Crystal & Case & Theory & Remark & net Mo GPC at 200 °C [atoms/nm²] \\
\hline
thermal ALD of Mo on Mo(321) from MoH2Cp2, then O3 & doses: 10 Pa for 2 s then 100 Pa for 10 s, with 5 s purges & a mean-field microkinetic model on rev-vdW-DF2 (worse than guessing on published processes) & this model missed its lab check; every site acts as a step edge in the model; the precursor already loosens a ligand as it lands; the model has no sink for the precursor's carbon, so any that stays limits growth; saturation is unsure, as dense layers rebuild the surface; by-products leave only because the model's crowding weakens their binding; self-limited growth, with solid MoO2 favoured & 1.9 \\